Calculated properties

Formula & Symmetry & Functional & Surface energy per unit area [J/m²] \\
\hline
GaZnDy(10-13) slab & P6_3/mmc & r²SCAN & 1.31 \\